| formula | symmetry | functional | remark | total magnetic moment per atom [μB/atom] |
|---|---|---|---|---|
| Mo3Be2 | P4/mbm | DFT-r2SCAN | - | 0.0 |
| ZnAlPS | R3m | HSE06+D3 | - | 0.0 |
| Sr2MgCdSb2Te | R3m | r2SCAN+rVV10 | - | 0.0 |
| MgNiIr5CdB2 | P2/m | DFT-r2SCAN | - | 0.0 |
| Sr4Bi3Mn7AlO24 | R3 | DFT-HSE06 | - | 0.1 |
| TlGaF6 | R-3 | r2SCAN+rVV10 | - | 0.0 |
| Ba2FeTaO6 | P4/mmm | r2SCAN+U | - | 0.0 |
| TiNbWBi | P4/nmm | DFT-r2SCAN | - | 0.0 |
| Ta2PdTe4 | P-3m1 | r2SCAN+rVV10 | - | 0.0 |
| KHf2N3 | I4/mmm | DFT-r2SCAN | - | 0.0 |
| Pt3Tl | P6_3/mmc | DFT-r2SCAN | - | 0.0 |
| Pd2Bi | I4/mmm | DFT-r2SCAN | - | 0.0 |
| Cu2GaBTe4 | I-42m | r2SCAN+rVV10 | - | 0.0 |
| HfVTe | P4/nmm | r2SCAN+rVV10 | - | 0.0 |
| Os2Al3 | I4/mmm | DFT-r2SCAN | - | 0.0 |
| Co8WO4(SO4)7 | Cmm2 | r2SCAN+U | - | 0.0 |
| Y5Th2Sc2 | Cmcm | r2SCAN+rVV10 | the magnetic order is undecided | 0.2 |
| Pd11Ag24Te | P1 | DFT-r2SCAN | - | 0.0 |
| CsSc2ThTe2 | P4/mmm | DFT-r2SCAN | - | 0.0 |
| W2Au | Cmme | OFR2 | - | 0.0 |
| Bi2SeS2 | P321 | rev-vdW-DF2 | - | 0.0 |
| Ag2Sn5Te7 | P-1 | DFT-r2SCAN | - | 0.0 |
| Ta4NiRuC | F-43m | DFT-r2SCAN | - | 0.0 |
| Ti3Ru4Ge | Im-3m | DFT-r2SCAN | - | 0.0 |